Calculated properties

Crystal, Theory, Ideal work of separation (W_sep) [J/m^2], Shortest nearest-neighbour distance across the interface [Å], Interfacial dipole energy [eV]
Fm-3m ZrO2(110) on Pca21 HfO2(110), r2SCAN+rVV10, 3.92, 2.11, -0.47